Calculations on Cu1 Fe1 Rh4 (No. 123) with r2SCAN yield a per-atom electron population of the occupied Fe(3d) states of 6.5, an occupied Fe 3d band center relative to the Fermi level of -3.67 eV, a per-atom electron population of the occupied Rh(4d) states of 8.3, an occupied Rh 4d band center relative to the Fermi level of -2.92 eV, a per-atom electron population of the occupied Cu(3d) states of 9.7 and an occupied Cu 3d band center relative to the Fermi level of -2.79 eV. With r2SCAN, we obtain for PaRuB4 (Cmmm) a volume per atom of 10 Å3/atom. Calculations on Cu2 O4 Ra1 (No. 88) with r2SCAN shifted to the HSE06 gap yield a calculated offset of the absorption onset above the band gap of 0.02 eV, a photon energy hν at the 10 per micron onset of direct absorption of 2.20 eV, an α_direct at λ = 589 nm of 0.00 per μm and an ideal solar cell efficiency η (thickness L = 0.5 μm, direct absorption) of 19.4 %. With r2SCAN, we obtain for Cu1 Ga1 Pd1 Ti1 (No. 216) a first-neighbor distance r(Pd–Ga) of 2.64 Å, a first-neighbor distance r(Ti–Cu) of 2.64 Å and a first-neighbor distance r(Ti–Pd) of 2.64 Å.